crystal  symmetry  method  arithmetic mean of the Voigt and Reuss shear moduli [GPa]  VRH Young's modulus [GPa]  C11 [GPa]  C12 [GPa]  C13 [GPa]  C33 [GPa]
AgLiClBr  P3m1  PET-OMat-S (machine-learned potential)  5.01  14.07  29.80  20.86  20.09  36.16